Simulation summary

Cs₂TiTeS₂ (C2/m) by r²SCAN → calculated electronic band gap 1.16 eV
Ho₄HgS₂ (Cmcm) by HSE06 (remark: 4f levels left out) → calculated electronic band gap 0.00 eV
Cd₂Hf₃O₈ (C2/m) by r²SCAN → calculated electronic band gap 3.63 eV
Ag₂MoO₅ (P1̄) by r2SCAN+U → calculated electronic band gap 0.00 eV
BeAu₂HfTe₄ (P4̄2m) by HSE06 → calculated electronic band gap 1.61 eV
Fe4Co2GaBi2 (Cmcm) by r²SCAN → calculated electronic band gap 0.00 eV
tricalcium tellurate (R3̄) by HSE06 → calculated electronic band gap 5.07 eV
Ga₂Al₄O₉ (C2/m) by HSE06 → calculated electronic band gap 5.53 eV